- hydroxylated m-HfO$_{2}$(001) slab with 7.6 bridge-bonded OH per nm² of surface, Hf atom (in C6H17HfN2O; bonded to 2 N and O, and to 3 O of the surface) of the adsorbed product of the step O-Hf(NEtMe)3* + H2O → O-Hf(NEtMe)2(OH)* + HNEtMe (earlier: Hf(NEtMe)4 binds at O-H and loses NEtMe as HNEtMe), coverage 0.95 per nm²: HSE06 ΔSCF on r²SCAN+rVV10 geometries (remark: not checked against measurements; the product may have lower forms; less sure for a transition metal in a compound) core-level Hf 4f7/2 binding-energy shift (relative to Hf bonded to 4 N in gaseous Hf(NEtMe)4) 0.70 eV
- Al(CH$_{2}$CHCH$_{2}$)(C$_{2}$H$_{5}$)$_{2}$* → Al(C$_{2}$H$_{5}$)$_{2}$* + CH$_{2}$CHCH$_{2}$* on Al/Co-terminated CoAl(110): rev-vdW-DF2 (remark: this method missed its lab check; a bond is so stretched that an adsorbate may be little more than its pieces; the saddle has no imaginary mode on a rigid slab) activation barrier from the adsorbed reactant 0.16 eV
- the reaction CCHCHCHC* → CHCHCHC* + C* on Al-terminated γ-TiAl(110): harmonic transition-state theory on RPBE//rev-vdW-DF2 log10 of the forward rate constant in s⁻¹ (200 °C) -4.4, log10 of the forward rate constant in s⁻¹ (300 °C) -1.5, log10 of the forward rate constant in s⁻¹ (400 °C) 0.6, log10 of the backward rate constant in s⁻¹ (300 °C, per site at unit coverages) 1.7
- Ruddlesden-Popper Sr$_{3}$Ti$_{2}$O$_{7}$ with 4 Sr replaced by Pb per 2 formula units, lowest arrangement found, stress-free, space group C2/m, the ideal Ruddlesden-Popper cell's axes a ≤ b, single domain at 0 K and fixed strain: r²SCAN+rVV10 with PBEsol's Born charges and ε∞ (remark: this method missed its lab check; functionals give different space groups) mean static permittivity 56.0, static permittivity along a 73.1, static permittivity along b 25.3, static permittivity along c 69.5
- monoclinic ordered Hf$_{0.5}$Zr$_{0.5}$O$_{2}$ (Pc), V$_{O}$–V$_{O}$ pair, an ordered alloy, in its lowest form at each charge: HSE06 (remark: its two charges lie on unlike sites or axes; not checked against measurements) transition level above valence band (0/-2) 4.96 eV, pressure coefficient of the transition level's height above the valence band (0/-2) 11 meV/GPa, pressure coefficient of the transition level's depth below the conduction band (0/-2) 0 meV/GPa
- amorphous In-Ga-Zn oxide (In:Ga:Zn = 2:3:1), Ga atom (bonded to 5 O at 1.80 to 2.16 Å), defect-free, quenched sample 1: r²SCAN with semicore states (remark: such values missed their lab check; a learned potential made the glass) quadrupole coupling C_Q of ⁷¹Ga -13.6 MHz
- gas-phase reaction GaCl2(NHEt) → GaCl2 + NHEt: r²SCAN-D4//PBE0-D3(BJ) (remark: not checked against measurements) bond dissociation enthalpy at 298 K 309.9 kJ/mol
- calcium- and hafnium-codoped wurtzite Al$_{0.75}$Sc$_{0.25}$N, with 2.08% and 2.08% of cation sites occupied, respectively, stress-free, one quasi-random Al34Sc12HfCaN48 cell: r²SCAN longitudinal sound speed along c at open circuit 8.99 km/s
- amorphous Al$_{2}$O$_{3}$ surface at a coverage of 7.2 OH per nm², C atom (bonded to 3 H and C) of intact adsorbed MeCHO, coverage 0.90 per nm²: PBEsol ΔSCF on r²SCAN+rVV10 geometries (remark: one small patch, and a learned potential made the glass; the surface is metastable, as it has a lower form; at best metastable, as a reacted form is lower; less sure, as electrons probably drifted into a level that the hole pulls down) core-level C 1s binding energy (from the vacuum level of the adsorbate-free surface, calibrated to one measured line) 291.42 eV
- decomposition of adsorbed Ni(PF$_{3}$)$_{4}$ to adsorbed Ni(PF$_{3}$)$_{3}$ and PF$_{3}$ over Ni/Si-terminated NiSi(111) with 13.0 preadsorbed silicon atoms per square nanometer, 1.54 nm² cell: r²SCAN+rVV10//rev-vdW-DF2 (remark: the same calculation in rev-vdW-DF2 missed its lab check on clean surfaces' barriers; the surface itself rearranges; the search may have missed a lower arrangement of the layer) activation barrier from the adsorbed reactant 0.84 eV, reverse activation barrier from the separately adsorbed products 1.30 eV, energy of the transition state relative to the gas-phase reactant 0.23 eV
- Na + As system (two neutral atoms in free space), lowest electronic state found: scalar-relativistic r²SCAN energy of the next electron configuration found above the lowest (0.6 Å apart) 0.17 eV, energy of the next electron configuration found above the lowest (1.1 Å apart) 1 eV, energy of the next electron configuration found above the lowest (1.2 Å apart) 0.96 eV, energy of the next electron configuration found above the lowest (1.3 Å apart) 0.85 eV, energy of the next electron configuration found above the lowest (1.4 Å apart) 0.65 eV, energy of the next electron configuration found above the lowest (1.5 Å apart) 0.34 eV
- cyclo[BBB](ad) → BBB(ad) isomerization at the Ru(10$\bar{1}$5) surface: harmonic transition-state theory on optB88-vdW//rev-vdW-DF2 (remark: the same calculation in rev-vdW-DF2 missed its lab check on barriers) log10 of the forward rate constant in s⁻¹ (200 °C) 10.6, log10 of the forward rate constant in s⁻¹ (300 °C) 11.1, log10 of the forward rate constant in s⁻¹ (400 °C) 11.4, log10 of the backward rate constant in s⁻¹ (300 °C) 5.3
- O + Kr system (two neutral atoms in free space), lowest electronic state found, classical scattering by the repulsive part of the potential, by centre-of-mass energy: scalar-relativistic PBE0 (remark: not checked against measurements) momentum-transfer cross section (at 100 eV) 2.58 Å², momentum-transfer cross section (at 300 eV) 1.57 Å², momentum-transfer cross section (at 1000 eV) 0.741 Å², momentum-transfer cross section (at 3000 eV) 0.329 Å²
- Mn-doped Rh(111) with 0.25 ML Mn substituted in the surface layer: r²SCAN+rVV10 (remark: the added element's arrangement is assumed) work function 5.01 eV
- electron-impact fragmentation of AlFBr$_{2}$ gas into the cation AlBr$_{2}$⁺ and the atomic anion F⁻: B2GP-PLYP-D3(BJ)//ωB97X-D3(BJ) (remark: not checked against measurements) thermochemical threshold energy at 0 K 10.65 eV
- thermal ALD, film: IrAl, starting surface: IrAl(110), mixed Al/Ir termination, pulse sequence: IrCl(CO)$_{3}$, Al(CH$_{3}$)$_{3}$, H$_{2}$, doses: 10 Pa for 2 s then 100 Pa for 10 s then 100 Pa for 10 s, with 5 s purges: a mean-field microkinetic model on RPBE//rev-vdW-DF2 (worse than guessing on published processes) (remark: this model missed its lab check; growth from the precursor alone may be false; the model has no sink for the precursor's carbon, so any that stays limits growth; saturation is unsure, as dense layers rebuild the surface; self-limited growth, off the film's composition) net Al growth per cycle (200 °C) 0.00 atoms/nm², net Ir growth per cycle (200 °C) 18 atoms/nm², net Al growth per cycle (300 °C) 0.00 atoms/nm², net Ir growth per cycle (300 °C) 19 atoms/nm²
- gas-phase ligand-exchange intermediate (reactants Al(CH$_{3}$)$_{2}$Cl + BH$_{3}$, products AlH(CH$_{3}$)$_{2}$ + BH$_{2}$Cl), singlet, with both the old and the new bonds: ωB97M-V//ωB97X-D3(BJ) (remark: not checked against measurements) enthalpy at 298 K relative to the separated reactants -80.1 kJ/mol
- SiGe:Ga (F-43m, [Ga] = 1.5×10²¹ cm⁻³, 6.25% of the Ge sublattice), ordered alloy, periodic array of neutral dopants, at the undoped r2SCAN lattice, no spin-orbit coupling: r²SCAN (remark: the same calculation in HSE06 missed its lab check) optical effective mass of the holes 0.345 m_e, unscreened plasma energy 2.42 eV
- InAs:Y (F-43m, [Y] = 1.1×10²¹ cm⁻³, 6.25% of the In sublattice), periodic array of neutral dopants, at the undoped r2SCAN+rVV10 lattice, no spin-orbit coupling: r²SCAN (remark: not checked against measurements) band velocity relative to the undoped band's (corrected for the array's band folding, conduction band, at the level that one electron per dopant would reach) 1.02, spectral weight kept by the unfolded band (conduction band, at the level that one electron per dopant would reach) 84 %, share of the band on Y (conduction band, at the level that one electron per dopant would reach) 4.3 %, share of the band on the replaced atom before doping (conduction band, at the level that one electron per dopant would reach) 3.4 %
- transition state of the gas-phase oxidative addition MoCp(CO)(NO) + H2O → MoHCp(OH)(CO)(NO), singlet path: ωB97X-D3(BJ) magnitude of the imaginary frequency 1267 cm-1, C-H distance (additional bond between the two reactants) 1.68 Å, C-H Mayer bond order (additional bond between the two reactants) 0.23, total Hirshfeld charge on the first reactant's atoms 0.14 e
- polar orthorhombic (Pca21) Hf0.5Zr0.5O2 with Si on 6.25% of the cation sites, stress-free, one quasi-random Hf15Zr15Si2O64 cell, uniform polarization reversal through the tetragonal structure: r²SCAN+rVV10 (remark: the tetragonal structure is distorted) volume per cation site (at the transition state) 33.60 Å³, calculated band gap (at the transition state) 4.61 eV
- bare Cu(111), full inhibitor layer of 1-hexyne (bound by BuCCH → C6H9* + ½ H2), 1.48 nm² cell, 6.1 molecules per nm²: r²SCAN+rVV10 work function 2.50 eV
- InGaZnO$_{4}$ in the amorphous state, Zn atom (bonded to 5 O at 1.96 to 2.31 Å), defect-free, quenched sample 1: r²SCAN with semicore states (remark: such values missed their lab check; a learned potential made the glass) quadrupole coupling C_Q of ⁶⁷Zn -24.3 MHz
- Si-Ge bond-breaking step in wet etching of SiGe (modeled by the SiHF$_{2}$-GeH$_{3}$ cluster) by liquid water, 3 further explicit waters, in pure water, associative path: ωB97M-V/SMD//B3LYP-D4 (remark: this method missed its lab check) electronic energy of the reactant complex relative to the separated reactants -24.3 kJ/mol, electronic energy of the first transition state relative to the separated reactants (Si-O forms and 2 H transfers) 3.0 kJ/mol, electronic energy of the intermediate relative to the separated reactants (adduct) -26.8 kJ/mol, electronic energy of the second transition state relative to the separated reactants (Si-Ge breaks and 2 H transfers) 26.6 kJ/mol, electronic energy of the product complex relative to the separated reactants -124.7 kJ/mol